Computed values

Compound  System  Method  Remark  Energy change on moving the solute from a substitutional site in bulk RuAl to the segregation site [eV]
Al replacing Ru at the Σ7 (321) symmetric tilt boundary about [-111] in CsCl-type RuAl  substituting for Ru 2.2 Å from the boundary plane, one antisite atom per 1.00 nm²  DFT (r2SCAN)  not checked against measurements  -0.17